DFT results

Formula; Symmetry; Method; Remark; N2 dissociation barrier relative to the adsorbed molecule at the r2SCAN level [eV]; r2SCAN final-state (FS) energy of N2 split into neighbouring adsorbates [eV]
ScOsSi(11-21) surface; P-62m; DFT-r2SCAN; on the ScSi side of (11−21), nearest to Os and Si; 0.83; -2.19